Computed values

| Formula | Space group | Method | Cell volume per atom [Å^3/atom] |
|---|---|---|---|
| V8MnCa7O16 | #5 | hybrid DFT (HSE06) | 11 |